Computed values

At the LAK + Boltzmann transport level, D019 Al3Y(0001) with a flat, clean surface (primitive surface cell) (remark: the same calculation in r2SCAN missed its lab check on pure metals) shows a diffuse scattering fraction 1 - p (0 for specular scattering) of 0.310, a thickness-normalized surface resistivity contribution, Δρ·t per surface, thick film of 17.77 μΩ cm nm, a complement of the specularity parameter, 1 - p, before structural relaxation (0 for specular scattering) of 0.315 and a resistivity increase due to surface scattering times film thickness, per surface, for thick films with specularity set to zero of 57.34 μΩ cm nm.
According to LAK + Boltzmann transport, fcc iridium (211) with a clean, smooth surface ((1×1) surface cell) (remark: the same calculation in r2SCAN missed its lab check) has a diffuse scattering fraction 1 - p (0 for specular scattering) of 0.677, a surface-scattering contribution to the resistivity–thickness product per surface, thick-film limit, averaged over current directions of 4.66 μΩ cm nm, a Δρ·d per surface, thick-film limit, I ∥ [01-1] of 3.54 μΩ cm nm, a Δρ·d per surface, thick-film limit, I ∥ [1-1-1] of 5.78 μΩ cm nm, a complement of the specularity parameter, 1 - p, before structural relaxation (0 for specular scattering) of 0.688 and a resistivity increase due to surface scattering times film thickness, per surface, for thick films with specularity set to zero of 6.89 μΩ cm nm.